Calculated properties

Task: estimate the r²SCAN result for tetragonal (P42/nmc) ZrO2 with uncompensated vacancies on 3.12% of the O sites (clamped to the polar phase's (111) plane at +2% biaxial strain, in its own lowest orientation, Zr32O62 cell) (remark: not checked against measurements).
Answer: median of the three pseudocubic lattice parameters 5.125 Å